First-principles data

We ran r2SCAN + SOC on TiO(SeO4) (Pnma) and found that its r2SCAN gap with the coupling is 2.73 eV.
When YCuAuSi2 (I-4m2) is calculated with r2SCAN, the plasma frequency is 4.66 eV, the rms Fermi velocity is 8.48 ×10⁵ m/s, the resistivity times mean free path is 19.7 ×10⁻¹⁶ Ω m², the lowest plasma frequency is 4.31 eV, the highest plasma frequency is 4.83 eV and the resistivity times mean free path along best axis is 19.5 ×10⁻¹⁶ Ω m².
When ZrCuGa (P-6m2) is calculated with r2SCAN, the shear modulus is 84.7 GPa, the Young's modulus is 209 GPa, the Poisson ratio is 0.23, the density is 7.53 g/cm³, the hydrostatic bulk modulus is 131 GPa and the universal anisotropy index is 0.12.
We ran r2SCAN+rVV10 on K2NiSb2 (Cmcm) and found that its volume is 30.3 Å³ per atom.
We ran r2SCAN on SrTe2O6 (P312) and found that its mean Bader charge (Sr) is 1.71 e, its mean Bader charge (Te) is 2.88 e and its mean Bader charge (O) is -1.24 e.
When perovskite KVF3 (Pm-3m) is calculated with r2SCAN+U, the nearest neighbours (V–F) is 2.07 Å and the nearest neighbours (K–F) is 2.93 Å.
We ran r2SCAN on Rb3K2AtO6 (C2/m) and found that its distance to the next valence band is 0.00 eV.
We ran r2SCAN+rVV10 on Y8Te3Se3S (R-3m) and found that its electrons per atom (filled shells, Y 4d) is 2.3, its electrons per atom (filled shells, Te 5s) is 1.6, its band centre from the Fermi level (filled shells, Te 5s) is -12.85 eV, its electrons per atom (filled shells, Te 5p) is 4.5, its band centre from the Fermi level (filled shells, Te 5p) is -4.46 eV and its electrons per atom (filled shells, Se 4p) is 4.5.
When C8H4MnO4 (P2/c) is calculated with r2SCAN+rVV10, the bulk over shear modulus is 1.69, the longitudinal sound speed is 4.32 km/s, the transverse sound speed is 2.48 km/s, the mean sound speed is 2.76 km/s, the Debye temperature is 379 K and the minimum lattice thermal conductivity is 1.1 W/(m K).
When YMnCo (Imma) is calculated with r2SCAN, the interband ε2 (3 eV) is 13 and the interband ε2 (5 eV) is 6.3.
When Ba6AgZn5 (Cmmm) is calculated with r2SCAN, the unscreened plasma energy of free electrons is 3.76 eV, the least unscreened plasma energy over polarisations is 3.66 eV, the lowest plasmon is 3.53 eV, the width of clear window above plasmon is 0.00 eV, the plasmonic quality −ε1/ε2 at 633 nm is 0.12 and the sunlight absorbed by an opaque piece is 38 %.
When Ni2Cu (Immm) is calculated with r2SCAN, the resistivity times mean free path along worst axis is 7.78 ×10⁻¹⁶ Ω m² and the spin polarisation of current is 56 %.
When Sc2ZrGa2 (P4/mbm) is calculated with r2SCAN, the field gradient Vzz (Sc) is -1.20 ×10²¹ V/m², the field gradient's asymmetry (Sc) is 0.01, the quadrupole coupling size (Sc) is 6.37 MHz, the highest NQR line (Sc) is 1.37 MHz, the field gradient Vzz (Zr) is 5.28 ×10²¹ V/m² and the field gradient's asymmetry (Zr) is 0.00.
When BaFeCoP2 (I-4m2) is calculated with r2SCAN, the net magnetic moment is 0.00 μB per atom.
When Sr3Rh2Bi4 (C2/m) is calculated with r2SCAN+rVV10, the elastic constant (C46) is 6.9 GPa.
We ran r2SCAN on Cs2LiGa3F12 (R-3m) and found that its electron density of states mass is 0.56 m_e, its effective density of conduction states at 300 K is 1e+19 per cm³, its distance to the next conduction band is 2.91 eV, its hole mass is 11 m_e, its hole density of states mass is 18 m_e and its effective density of valence states at 300 K is 1.9e+21 per cm³.
When Ba4LuSbO8 (Cmmm) is calculated with r2SCAN, the energy above hull is 0.0 meV/atom, the cohesive energy is 5.61 eV/atom, the density is 6.88 g/cm³ and the formation energy with spin-orbit coupling is -2.914 eV/atom.
We ran r2SCAN on Sc6Co2Sn (Immm) and found that its states at the Fermi level per eV per atom of its element (Sc 3d) is 0.56, its states at the Fermi level per eV per atom of its element (Co 3d) is 0.31, its states at the Fermi level per eV per atom of its element (Sn 5s) is 0.007 and its states at the Fermi level per eV per atom of its element (Sn 5p) is 0.058.
When NbFeCo (Imma) is calculated with r2SCAN, the mean Bader basin volume (Nb) is 14.9 Å³, the mean Bader basin volume (Fe) is 12.4 Å³ and the mean Bader basin volume (Co) is 13.0 Å³.
When Li4HoSc3Se8 (R-3m) is calculated with r2SCAN shifted to the HSE06 gap (remark: 4f levels left out), the calculated onset above band gap is 0.85 eV, the onset of direct absorption at 10 per μm is 3.08 eV, the direct absorption at 589 nm is 0.0094 per μm and the efficiency of an ideal solar cell 0.5 μm thick by direct absorption is 5.6 %.
We ran r2SCAN+rVV10 on AgRh2Te4 (Fd-3m) and found that its field gradient Vzz (Ag) is 0.00 ×10²¹ V/m², its field gradient Vzz (Rh) is -2.70 ×10²¹ V/m², its field gradient's asymmetry (Rh) is 0.00, its field gradient Vzz (Te) is 2.56 ×10²¹ V/m² and its field gradient's asymmetry (Te) is 0.00.
When K2Li2SnTe4 (Fmm2) is calculated with r2SCAN + SOC, the r2SCAN gap with the coupling is 1.19 eV.
When BaMg4Ga (Pmma) is calculated with r2SCAN, the reflectance (450 nm) is 70 %, the reflectance (550 nm) is 67 %, the reflectance (633 nm) is 64 % and the reflectance (650 nm) is 65 %.
We ran HSE06 on CsBe2MnCl8 (P-1) and found that its sizes of the largest moments within atomic spheres (Mn) is 3.83 μB.